Q: What does GGA-PBEsol give for Ba2TaS2Se2 (space group I4/mmm)?
A: The elastic constant C33 is 109.0 GPa, the elastic constant C44 is 18.45 GPa, the Poisson's ratio (Hill) is 0.290, the polycrystalline P-wave velocity is 4.218 km s⁻¹, the v_t (polycrystal) is 2.293 km s⁻¹ and the θ_D^el is 256.3 K.

Task: estimate the r²SCAN result for a sheet of MgB2F8 (space group C2/m) (2 layers).
Answer: ionisation energy 11.0 eV

Q: What does r²SCAN give for InScO₃ (space group No. 160)?
A: The heat of formation is -2.8 eV atom⁻¹.

Q: What does LDA+U give for NiTa₂F₁₂ (space group No. 2)?
A: The maximum local spin moment is 1.781 μ_B.

Task: estimate the GGA-PBEsol result for a neutral Cd vacancy in Cd4FeOSe4 (space group I-4) (30-atom cell, from the pure elements).
Answer: E_form 1.5 eV

Q: What does r2SCAN+SOC give for Zn(Ti) in perovskite Ti₃AlC (1 in every 24 substituted)?
A: The density of states within about 0.4 eV of the Fermi energy is 0.616 states/eV per atom.

Q: What does GGA-PBEsol give for the (101̄0) surface plane of Sc₃Pd₂In₃ (space group No. 189) (d_slab = 6.4 Å)?
A: The surface energy per unit area is 1.6 J m⁻².

Q: What does AM05 give for ZrCoPt2 (space group I4/mmm)?
A: The density of states within about 0.2 eV of the Fermi energy is 0.884 states/eV per atom, the average Fermi velocity is 2.543 10⁵ m/s, the electron spin polarization in an energy window around E_F is -57.47 % and the maximum local spin moment is 1.359 μ_B.

Q: What does r²SCAN give for FeMnAl₂ (space group No. 123)?
A: The density of states within about 0.4 eV of the Fermi energy is 0.819 states/eV per atom, the electron spin polarization in an energy window around E_F is -45.34 % and the maximum local spin moment is 3.076 μ_B.

Q: What does HSE give for ordered Ga₀.₇₅Al₀.₂₅P (space group No. 156)?
A: The calculated widest gap in the density of states around E_F is 2.140 eV and the calculated gap between the highest occupied and lowest unoccupied levels is 2.140 eV.

Task: estimate the r²SCAN result for a (10-11) film of AuAg₄ (≈10-Å-thick layer, film plane {733} in the underlying cubic frame, outermost Ag exchanged for Li).
Answer: E_vac − E_F 3.7 eV

Q: What does r²SCAN give for BaPb₄Te₂S₃ (space group No. 44) (remark: doubtful: the cell and its end members may not have kept one structure)?
A: The energy relative to the composition-weighted average of BaPb₄Te₅ and BaPb₄S₅ in their Immm forms is 43.45 meV per atom.